Computed values

crystal	symmetry	system	theory	result
BiCuSCl₂	No. 63	-3% uniaxial deformation along [010]	DFT-PBE	frequency of the lowest Γ-point optical mode (negative values denote imaginary frequencies) -36.91 cm-1
Zn₅HgSe₆	No. 6	-	Stillinger-Weber (force field)	average volume per atom 23.6 Å^3/atom
TiHfPb₂O₆	No. 87	-	DFT-PBEsol	average volume per atom 12.8 Å^3/atom
Ni₄HfCaSi₄	No. 12	-2% uniaxial deformation along [100]	DFT-PBEsol	density of states N(E) averaged over approximately EF ± 0.2 eV 0.563 states/eV per atom; E(ε) − E(0) 2.733 meV atom⁻¹; uniaxial stress σ (positive in tension) -3.187 GPa